Relaxed structures from a DFT study of SiCl4 adsorbed on Si-terminated CoSi2(111) precovered with 3.4 (EtCp) per nm²

They can include metastable forms and reference structures, such as a clean host or a free molecule. Learned potentials proposed many of the starting structures, and made any amorphous part.

A slab (C35Cl4Co48H45Si97), relaxed in rev-vdW-DF2 with the first 72 atoms held:
229
Lattice="13.1029 0 0 -6.5515 11.3475 0 0 0 32.5" pbc="T T F"
Si 4.368 0 6
Si 10.919 0 6
Si 1.092 1.891 6
Si 7.643 1.891 6
Si -2.184 3.783 6
Si 4.368 3.783 6
Si 1.092 5.674 6
Si 7.643 5.674 6
Si -2.184 7.565 6
Si 4.368 7.565 6
Si -5.46 9.456 6
Si 1.092 9.456 6
Co 2.184 0 6.772
Co 8.735 0 6.772
Co -1.092 1.891 6.772
Co 5.46 1.891 6.772
Co 2.184 3.783 6.772
Co 8.735 3.783 6.772
Co -1.092 5.674 6.772
Co 5.459 5.674 6.772
Co -4.368 7.565 6.772
Co 2.184 7.565 6.772
Co -1.092 9.456 6.772
Co 5.459 9.456 6.772
Si 0 0 7.544
Si 6.551 0 7.544
Si 3.276 1.891 7.544
Si 9.827 1.891 7.544
Si 0 3.783 7.544
Si 6.551 3.783 7.544
Si -3.276 5.674 7.544
Si 3.276 5.674 7.544
Si 0 7.565 7.544
Si 6.551 7.565 7.544
Si -3.276 9.456 7.544
Si 3.276 9.456 7.544
Si 2.184 0 9.088
Si 8.735 0 9.088
Si -1.092 1.891 9.088
Si 5.46 1.891 9.088
Si 2.184 3.783 9.088
Si 8.735 3.783 9.088
Si -1.092 5.674 9.088
Si 5.459 5.674 9.088
Si -4.368 7.565 9.088
Si 2.184 7.565 9.088
Si -1.092 9.456 9.088
Si 5.459 9.456 9.088
Co 0 0 9.861
Co 6.551 0 9.861
Co 3.276 1.891 9.861
Co 9.827 1.891 9.861
Co 0 3.783 9.861
Co 6.551 3.783 9.861
Co -3.276 5.674 9.861
Co 3.276 5.674 9.861
Co 0 7.565 9.861
Co 6.551 7.565 9.861
Co -3.276 9.456 9.861
Co 3.276 9.456 9.861
Si 4.368 0 10.633
Si 10.919 0 10.633
Si 1.092 1.891 10.633
Si 7.643 1.891 10.633
Si -2.184 3.783 10.633
Si 4.368 3.783 10.633
Si 1.092 5.674 10.633
Si 7.643 5.674 10.633
Si -2.184 7.565 10.633
Si 4.368 7.565 10.633
Si -5.46 9.456 10.633
Si 1.092 9.456 10.633
Si 6.543 0.003 12.18
Si 13.073 0.004 12.185
Si 3.285 1.919 12.177
Si 9.825 1.883 12.166
Si 0.007 3.793 12.169
Si 6.557 3.76 12.185
Si 3.281 5.67 12.178
Si 9.809 5.676 12.18
Si 0.023 7.583 12.173
Si 6.544 7.568 12.169
Si 3.293 9.429 12.187
Si -3.284 9.479 12.162
Co 4.361 0.018 12.946
Co 1.096 1.895 12.927
Co 10.913 3.777 12.921
Co -2.177 7.582 12.919
Co 7.629 9.465 12.933
Co 7.657 1.858 12.964
Co 4.389 3.806 12.981
Co 1.105 5.683 12.955
Co 7.608 5.669 12.97
Co 4.386 7.535 12.975
Co 1.12 9.489 12.957
Co 4.33 11.339 12.978
Si -4.365 7.577 13.615
Si 2.177 0.013 13.69
Si -1.088 1.896 13.66
Si 5.461 1.9 13.703
Si 2.182 3.79 13.695
Si 8.739 3.774 13.658
Si -1.086 5.68 13.657
Si 2.186 7.562 13.703
Si 5.457 9.448 13.697
Si -1.09 9.47 13.654
Si 8.736 0.003 13.818
Si 5.447 5.675 13.82
Si -2.15 3.775 15.221
Si -2.131 7.586 15.223
Si -5.441 9.483 15.235
Si 4.29 0.02 15.264
Si 10.859 0.028 15.297
Si 1.122 1.894 15.253
Si 7.686 1.855 15.276
Si 4.36 3.84 15.325
Si 1.051 5.675 15.32
Si 7.57 5.694 15.277
Si 4.367 7.517 15.299
Si 1.118 9.498 15.272
Co -1.063 1.901 15.933
Co 8.729 3.788 15.927
Co -1.134 5.675 15.945
Co -4.334 7.563 15.862
Co -1.063 9.461 15.924
Co 2.133 0.01 16.046
Co 5.467 1.92 15.977
Co 2.175 3.761 15.965
Co 2.16 7.592 15.975
Co 5.445 9.455 15.98
Co 8.725 0.037 16.342
Co 5.443 5.716 16.296
Si 9.806 5.671 16.493
Si 6.413 0.005 16.582
Si 13.054 0.004 16.571
Si 6.586 3.752 16.637
Si 3.288 9.406 16.626
Si 6.657 7.674 16.724
Si -3.235 9.413 16.678
Si 3.314 1.934 16.788
Si 9.911 2.022 16.767
Si 0.026 3.782 16.831
Si -0.005 7.588 16.837
Si 3.107 5.67 16.851
C -1.705 5.681 17.928
C -4.548 11.298 18.11
C 5.582 6.398 18.22
C 8.6 0.801 18.296
C 6.03 4.998 18.391
H -2.716 5.623 18.433
H 7.584 1.166 18.47
C -0.921 4.483 18.5
H 4.597 6.737 18.537
C -1.026 6.931 18.489
C -3.749 10.038 18.474
C 2.449 10.774 18.516
C 2.847 1.148 18.564
H 1.563 5.57 18.567
H -1.712 7.783 18.629
H -5.527 11.291 18.625
C 9.748 1.676 18.719
H -1.568 3.619 18.715
H 5.285 4.279 18.747
C 6.7 7.286 18.681
H 1.704 9.997 18.718
C 2.635 5.742 18.78
H -4.351 9.249 18.944
H 2.271 1.915 19.11
C 7.315 5.091 19.104
H -0.417 1.571 19.172
H 5.535 1.988 19.229
H 9.515 2.613 19.242
H 2.526 7.977 19.174
H 6.434 8.211 19.208
C 3.742 10.818 19.2
C 3.982 0.552 19.326
C 10.727 0.763 19.333
C 7.685 6.394 19.3
C -2.61 10.543 19.267
H 3.129 3.636 19.477
H 7.866 4.216 19.454
H -3.491 7.309 19.467
H 4.287 9.93 19.52
C 2.814 6.998 19.553
C 3.137 4.698 19.705
C -0.317 5.073 19.724
H -1.861 9.884 19.71
C -0.422 6.43 19.754
C 11.997 1.23 19.973
C 5.028 1.376 20.006
C 8.828 6.894 20.126
H -0.013 11.154 20.148
H 6.383 10.625 20.284
H 0.141 4.467 20.509
H 9.852 4.997 20.537
H 11.786 2.137 20.568
H 0.66 8.071 20.61
H 4.54 2.109 20.676
H 8.468 7.76 20.714
C 6.058 0.564 20.787
C 3.359 6.724 20.777
C 12.685 0.188 20.853
C 3.556 5.283 20.864
C -0.129 7.353 20.897
C 9.43 5.86 21.075
H -1.034 7.974 21.056
H 6.853 1.212 21.179
H 0.52 0.584 21.269
H 5.78 8.092 21.295
H 5.593 0.039 21.635
H 3.345 8.705 21.575
H 3.97 4.764 21.73
H -2.861 6.3 21.669
H 5.485 11.233 21.689
H 8.661 5.485 21.766
C 3.705 7.702 21.86
H 1.149 6.049 22.083
C 0.242 6.657 22.204
C 5.208 7.759 22.174
Cl 9.399 2.085 22.33
H -0.568 5.992 22.539
H 5.593 6.77 22.461
Cl 6.544 3.754 22.725
H 3.164 7.428 22.783
H 0.428 7.394 22.999
H 5.412 8.457 22.999
Si 8.093 2.849 23.695
Cl 7.374 1.341 24.856
Cl 9.052 4.219 24.856

A slab (C35Cl4Co48H45Si97), relaxed in rev-vdW-DF2 with the first 72 atoms held:
229
Lattice="13.1029 0 0 -6.5515 11.3475 0 0 0 32.5" pbc="T T F"
Si 4.368 0 6
Si 10.919 0 6
Si 1.092 1.891 6
Si 7.643 1.891 6
Si -2.184 3.783 6
Si 4.368 3.783 6
Si 1.092 5.674 6
Si 7.643 5.674 6
Si -2.184 7.565 6
Si 4.368 7.565 6
Si -5.46 9.456 6
Si 1.092 9.456 6
Co 2.184 0 6.772
Co 8.735 0 6.772
Co -1.092 1.891 6.772
Co 5.46 1.891 6.772
Co 2.184 3.783 6.772
Co 8.735 3.783 6.772
Co -1.092 5.674 6.772
Co 5.459 5.674 6.772
Co -4.368 7.565 6.772
Co 2.184 7.565 6.772
Co -1.092 9.456 6.772
Co 5.459 9.456 6.772
Si 0 0 7.544
Si 6.551 0 7.544
Si 3.276 1.891 7.544
Si 9.827 1.891 7.544
Si 0 3.783 7.544
Si 6.551 3.783 7.544
Si -3.276 5.674 7.544
Si 3.276 5.674 7.544
Si 0 7.565 7.544
Si 6.551 7.565 7.544
Si -3.276 9.456 7.544
Si 3.276 9.456 7.544
Si 2.184 0 9.088
Si 8.735 0 9.088
Si -1.092 1.891 9.088
Si 5.46 1.891 9.088
Si 2.184 3.783 9.088
Si 8.735 3.783 9.088
Si -1.092 5.674 9.088
Si 5.459 5.674 9.088
Si -4.368 7.565 9.088
Si 2.184 7.565 9.088
Si -1.092 9.456 9.088
Si 5.459 9.456 9.088
Co 0 0 9.861
Co 6.551 0 9.861
Co 3.276 1.891 9.861
Co 9.827 1.891 9.861
Co 0 3.783 9.861
Co 6.551 3.783 9.861
Co -3.276 5.674 9.861
Co 3.276 5.674 9.861
Co 0 7.565 9.861
Co 6.551 7.565 9.861
Co -3.276 9.456 9.861
Co 3.276 9.456 9.861
Si 4.368 0 10.633
Si 10.919 0 10.633
Si 1.092 1.891 10.633
Si 7.643 1.891 10.633
Si -2.184 3.783 10.633
Si 4.368 3.783 10.633
Si 1.092 5.674 10.633
Si 7.643 5.674 10.633
Si -2.184 7.565 10.633
Si 4.368 7.565 10.633
Si -5.46 9.456 10.633
Si 1.092 9.456 10.633
Si 6.54 0.004 12.179
Si 13.072 0.004 12.186
Si 3.282 1.919 12.177
Si 9.824 1.881 12.167
Si 0.005 3.793 12.17
Si 6.555 3.761 12.185
Si 3.278 5.67 12.178
Si 9.808 5.676 12.18
Si 0.021 7.583 12.172
Si 6.544 7.568 12.17
Si 3.293 9.43 12.186
Si -3.285 9.477 12.161
Co 4.358 0.018 12.945
Co 1.095 1.895 12.928
Co 10.912 3.776 12.922
Co -2.179 7.581 12.92
Co 7.628 9.464 12.935
Co 7.654 1.859 12.964
Co 4.386 3.806 12.979
Co 1.103 5.683 12.955
Co 7.608 5.67 12.97
Co 4.384 7.536 12.972
Co 1.119 9.49 12.954
Co 4.329 11.339 12.98
Si -4.366 7.576 13.62
Si -1.092 9.471 13.648
Si 2.175 0.012 13.692
Si -1.089 1.896 13.66
Si 5.457 1.901 13.701
Si 2.18 3.791 13.696
Si 8.737 3.773 13.657
Si -1.088 5.679 13.658
Si 2.184 7.563 13.701
Si 5.456 9.448 13.699
Si 8.734 0.004 13.816
Si 5.445 5.676 13.818
Si -2.155 3.774 15.221
Si -2.134 7.585 15.224
Si -5.443 9.48 15.238
Si 4.287 0.018 15.262
Si 10.856 0.027 15.299
Si 1.124 1.889 15.257
Si 7.68 1.854 15.276
Si 4.354 3.841 15.32
Si 1.047 5.675 15.319
Si 7.568 5.696 15.277
Si 4.361 7.518 15.295
Si 1.118 9.499 15.267
Co -1.064 1.903 15.933
Co 8.723 3.787 15.927
Co -1.137 5.671 15.946
Co -4.336 7.565 15.87
Co -1.06 9.46 15.915
Co 5.458 1.92 15.975
Co 2.171 3.762 15.967
Co 2.154 7.593 15.973
Co 5.442 9.452 15.983
Co 2.132 -0.001 16.052
Co 8.717 0.035 16.339
Co 5.437 5.718 16.289
Si 9.803 5.669 16.493
Si 6.406 0.006 16.581
Si 13.05 0.001 16.566
Si 6.577 3.753 16.63
Si 3.282 9.405 16.626
Si 6.657 7.67 16.729
Si -3.223 9.414 16.686
Si 3.305 1.934 16.789
Si 9.908 2.019 16.763
Si 0.024 3.784 16.838
Si -0.012 7.588 16.833
Si 3.1 5.673 16.851
C -1.713 5.676 17.928
C -4.516 11.261 18.116
C 5.583 6.402 18.212
C 8.591 0.797 18.295
C 6.004 4.99 18.373
H -2.724 5.616 18.432
H 7.577 1.168 18.469
C -0.921 4.488 18.508
H 4.602 6.756 18.524
C -1.042 6.935 18.481
C -3.679 10.027 18.494
C 2.431 10.767 18.514
C 2.841 1.139 18.563
H 1.556 5.594 18.567
H -1.735 7.783 18.614
H -5.497 11.226 18.624
C 9.748 1.663 18.712
H -1.562 3.621 18.731
H 5.243 4.285 18.721
C 6.715 7.263 18.691
H 1.681 9.994 18.713
C 2.629 5.753 18.782
H -4.253 9.232 18.994
H -0.411 1.529 19.135
H 2.24 1.894 19.099
C 7.283 5.053 19.099
H 9.528 2.6 19.241
H 2.541 7.987 19.188
H 6.465 8.192 19.22
C 3.729 10.801 19.189
C 3.99 0.587 19.334
C 10.726 0.741 19.315
H 5.504 2.069 19.27
C 7.676 6.346 19.311
C -2.548 10.578 19.274
H 7.813 4.165 19.448
H 3.104 3.641 19.462
H -3.491 7.239 19.546
H 4.269 9.909 19.507
C 2.824 7.003 19.559
C 3.126 4.701 19.699
C -0.318 5.091 19.727
C -0.433 6.448 19.748
H -1.778 9.948 19.726
C 12.004 1.198 19.942
C 4.976 1.463 20.037
C 8.811 6.806 20.173
H 6.386 10.591 20.248
H 6.607 0.032 20.318
H 11.804 2.108 20.535
H 0.148 4.494 20.514
H 9.834 4.897 20.521
H 0.652 8.103 20.566
H 4.425 2.197 20.654
C 12.687 0.151 20.82
C 3.377 6.719 20.778
H 8.448 7.652 20.787
C 5.989 0.726 20.909
C 3.566 5.276 20.855
C -0.133 7.389 20.874
H -1.038 8.011 21.03
C 9.388 5.727 21.09
H 0.521 0.544 21.245
H 5.8 8.102 21.296
H 6.663 1.438 21.404
H 3.369 8.694 21.593
H 5.484 0.139 21.692
H 3.998 4.75 21.71
H 8.604 5.308 21.74
H -2.921 6.142 21.728
H 5.482 11.191 21.651
C 3.731 7.688 21.866
H 1.145 6.092 22.069
C 0.25 6.719 22.19
C 5.236 7.745 22.17
Cl 9.331 1.914 22.3
H 5.627 6.75 22.431
H -0.566 6.076 22.553
H 3.197 7.405 22.791
H 0.461 7.47 22.964
H 5.443 8.425 23.011
Cl -0.839 3.12 23.311
Si 10.565 2.162 23.898
Cl 11.042 0.334 24.661
Cl 9.622 3.273 25.319

A slab (C35Cl4Co48H45Si97), relaxed in rev-vdW-DF2 with the first 72 atoms held:
229
Lattice="13.1029 0 0 -6.5515 11.3475 0 0 0 32.5" pbc="T T F"
Si 4.368 0 6
Si 10.919 0 6
Si 1.092 1.891 6
Si 7.643 1.891 6
Si -2.184 3.783 6
Si 4.368 3.783 6
Si 1.092 5.674 6
Si 7.643 5.674 6
Si -2.184 7.565 6
Si 4.368 7.565 6
Si -5.46 9.456 6
Si 1.092 9.456 6
Co 2.184 0 6.772
Co 8.735 0 6.772
Co -1.092 1.891 6.772
Co 5.46 1.891 6.772
Co 2.184 3.783 6.772
Co 8.735 3.783 6.772
Co -1.092 5.674 6.772
Co 5.459 5.674 6.772
Co -4.368 7.565 6.772
Co 2.184 7.565 6.772
Co -1.092 9.456 6.772
Co 5.459 9.456 6.772
Si 0 0 7.544
Si 6.551 0 7.544
Si 3.276 1.891 7.544
Si 9.827 1.891 7.544
Si 0 3.783 7.544
Si 6.551 3.783 7.544
Si -3.276 5.674 7.544
Si 3.276 5.674 7.544
Si 0 7.565 7.544
Si 6.551 7.565 7.544
Si -3.276 9.456 7.544
Si 3.276 9.456 7.544
Si 2.184 0 9.088
Si 8.735 0 9.088
Si -1.092 1.891 9.088
Si 5.46 1.891 9.088
Si 2.184 3.783 9.088
Si 8.735 3.783 9.088
Si -1.092 5.674 9.088
Si 5.459 5.674 9.088
Si -4.368 7.565 9.088
Si 2.184 7.565 9.088
Si -1.092 9.456 9.088
Si 5.459 9.456 9.088
Co 0 0 9.861
Co 6.551 0 9.861
Co 3.276 1.891 9.861
Co 9.827 1.891 9.861
Co 0 3.783 9.861
Co 6.551 3.783 9.861
Co -3.276 5.674 9.861
Co 3.276 5.674 9.861
Co 0 7.565 9.861
Co 6.551 7.565 9.861
Co -3.276 9.456 9.861
Co 3.276 9.456 9.861
Si 4.368 0 10.633
Si 10.919 0 10.633
Si 1.092 1.891 10.633
Si 7.643 1.891 10.633
Si -2.184 3.783 10.633
Si 4.368 3.783 10.633
Si 1.092 5.674 10.633
Si 7.643 5.674 10.633
Si -2.184 7.565 10.633
Si 4.368 7.565 10.633
Si -5.46 9.456 10.633
Si 1.092 9.456 10.633
Si 6.539 0.003 12.179
Si 13.076 0.003 12.187
Si 3.281 1.918 12.177
Si 9.826 1.881 12.166
Si 0.007 3.791 12.171
Si 6.555 3.764 12.184
Si 3.278 5.671 12.178
Si 9.809 5.675 12.181
Si 0.02 7.58 12.171
Si 6.545 7.569 12.171
Si 3.293 9.43 12.186
Si -3.286 9.475 12.162
Co 4.354 0.016 12.948
Co 1.096 1.893 12.932
Co 10.913 3.775 12.922
Co -2.178 7.579 12.92
Co 7.63 9.464 12.941
Co 7.655 1.861 12.959
Co 4.386 3.807 12.977
Co 1.103 5.681 12.955
Co 7.609 5.67 12.971
Co 4.385 7.537 12.971
Co 1.119 9.488 12.951
Co 4.331 11.338 12.975
Si -4.364 7.576 13.626
Si -1.092 9.469 13.644
Si 2.174 0.011 13.704
Si -1.089 1.894 13.663
Si 5.459 1.9 13.688
Si 2.18 3.79 13.698
Si 8.738 3.774 13.658
Si -1.088 5.678 13.659
Si 2.184 7.561 13.702
Si 5.456 9.448 13.701
Si 8.735 0.003 13.809
Si 5.446 5.676 13.817
Si -2.155 3.774 15.221
Si -2.134 7.582 15.224
Si -5.44 9.485 15.248
Si 4.285 0.013 15.265
Si 10.861 0.027 15.294
Si 1.126 1.882 15.264
Si 7.687 1.858 15.268
Si 4.353 3.842 15.318
Si 1.048 5.672 15.32
Si 7.571 5.7 15.277
Si 4.362 7.517 15.294
Si 1.124 9.493 15.26
Co -1.065 1.905 15.936
Co 8.725 3.789 15.929
Co -1.136 5.669 15.948
Co -4.333 7.57 15.877
Co -1.053 9.453 15.908
Co 5.463 1.92 15.956
Co 2.171 3.758 15.97
Co 2.157 7.589 15.975
Co 5.443 9.451 15.985
Co -4.416 11.346 16.08
Co 8.72 0.034 16.319
Co 5.436 5.718 16.286
Si 9.804 5.672 16.498
Si 6.412 0.005 16.552
Si 13.041 0.003 16.575
Si 6.577 3.755 16.62
Si 3.282 9.405 16.623
Si 6.657 7.67 16.73
Si -3.213 9.412 16.698
Si 3.316 1.939 16.787
Si 9.907 2.018 16.769
Si 0.026 3.781 16.839
Si -0.008 7.583 16.84
Si 3.098 5.67 16.856
C -1.707 5.671 17.931
C 5.578 6.4 18.209
C -4.414 11.27 18.151
C 8.572 0.785 18.27
H 7.558 1.157 18.438
C 6 4.988 18.367
H -2.72 5.612 18.433
C -0.922 4.476 18.507
H 4.597 6.753 18.52
C -1.035 6.926 18.493
C -3.567 10.041 18.52
C 2.401 10.749 18.479
C 2.946 1.152 18.58
H 1.558 5.586 18.578
H -1.726 7.774 18.631
C 9.723 1.644 18.716
H -1.566 3.61 18.725
H 5.24 4.28 18.712
C 6.708 7.261 18.689
H 1.644 9.981 18.668
H -5.394 11.238 18.657
C 2.631 5.749 18.791
H 2.358 1.893 19.149
H 5.689 2.041 19.141
C 7.279 5.051 19.093
H -4.119 9.262 19.068
H -0.462 1.531 19.192
H 2.535 7.982 19.2
H 6.46 8.189 19.221
C -2.397 10.601 19.235
C 3.687 10.773 19.178
C 4.135 0.61 19.296
C 10.686 0.71 19.326
H 9.494 2.573 19.255
C 7.67 6.344 19.306
H 7.81 4.163 19.44
H 3.118 3.639 19.466
H -3.499 7.239 19.539
H 4.22 9.877 19.496
C 2.826 6.999 19.568
C 3.137 4.698 19.705
C -0.32 5.071 19.731
H -1.608 9.976 19.661
C -0.43 6.428 19.759
C 5.151 1.496 19.946
C 11.959 1.143 19.977
H 6.322 10.515 20.145
C 8.804 6.807 20.167
H 6.716 0.009 20.317
H 4.629 2.282 20.52
H 0.139 4.468 20.517
H 9.831 4.904 20.527
H 11.752 2.01 20.634
H 0.646 8.077 20.603
C 12.653 0.044 20.776
C 3.392 6.716 20.782
H 8.434 7.654 20.776
C 6.147 0.781 20.858
C 3.586 5.274 20.857
C -0.135 7.353 20.899
C 9.381 5.736 21.091
H -1.044 7.968 21.066
H 0.504 0.405 21.18
H 6.873 1.494 21.279
H 5.837 8.05 21.314
H 3.412 8.693 21.59
H 5.475 11.049 21.615
H 5.633 0.286 21.696
H 4.03 4.751 21.706
H 8.596 5.319 21.741
H -2.932 6.157 21.729
C 3.755 7.683 21.869
H 1.166 6.061 22.073
C 0.255 6.663 22.203
C 5.258 7.712 22.186
Cl -3.781 10.04 22.419
Cl 2.458 2.024 22.469
H -0.547 5.991 22.546
H 5.627 6.712 22.458
H 3.208 7.412 22.79
H 0.442 7.401 22.995
H 5.473 8.394 23.023
Si 2.584 0.336 23.606
Cl 0.895 0.16 24.732
Cl 4.214 0.472 24.82
